{"compound": "Ni5Al3", "space_group": "Cmmm, #65", "system": "Cu on the Ni site (next to 6 Al and 7 Ni), under -2% of biaxial strain in the (001) plane ({110} on the underlying tetragonal axes), 20% Cu", "method": "LDA", "DOS within ~0.4 eV of EF [states/eV per atom]": 0.455}
{"compound": "NbMoSe2Te2", "space_group": "P-6m2, #187", "system": "neutral Mo vacancy, 24-atom cell", "method": "PBE+rVV10L", "DOS within ~0.4 eV of EF [states/eV per atom]": 0.667}